Calculated properties

Task: estimate the DFT-HSE06 result for oxygen vacancy near the a-ZrO2/a-SiO2 interface (z = 4.0 Å into a-ZrO2 (z = 0 at interface 2), bonding neighbors: 3 Zr) (remark: one site in one model; this method missed its lab check).
Answer: ε(+1/0) − E_VBM, a-ZrO2 3.52 eV, E_CBM(a-ZrO2) − ε(+1/0) 1.55 eV, ε(+1/0) − E_VBM, a-SiO2 4.05 eV and E_CBM(a-SiO2) − ε(+1/0) 3.43 eV

Task: estimate the TASK result for substitutional Al on an Zr site near the amorphous ZrO2/amorphous Al2O3 interface (z = 1.3 Å into a-ZrO2 (z = 0 at interface 1), bonding neighbors: 7 O) (remark: one site in one model; a metastable level in HSE06; the glass itself may hold the carrier; not converged with the cell's size; the same calculation in HSE06 missed its lab check).
Answer: ε(0/-1) − E_VBM, a-ZrO2 0.06 eV